The Si_B-Si_B associate in h-BN in #194 (at the measured lattice, charge +1, spin 1/2, about C1 symmetry, nucleus: N with 2 B at 1.43 Å and 1 Si at 1.69 Å, 1.69 Å from the atom with the most spin) was studied in r²SCAN on HSE06 geometries, where its ¹⁴N quadrupole coupling constant e²qQ/h equals -1.18 MHz and its atomic spin population (Voronoi partitioning) equals 0.057 electrons.
Within r²SCAN on HSE06 geometries, Ti on Al's site next to interstitial H in wurtzite AlN in P63mc (charge +1, spin 1/2, about Cs symmetry, nucleus: N with 3 Al at 1.88 to 1.89 Å and 1 Ti at 2.07 Å, 2.07 Å from the atom with the most spin) (remark: this charge is never the stable one) is found to have a ¹⁴N quadrupole coupling constant e²qQ/h of 0.24 MHz and an atomic spin population (Voronoi partitioning) of 0.032 electrons.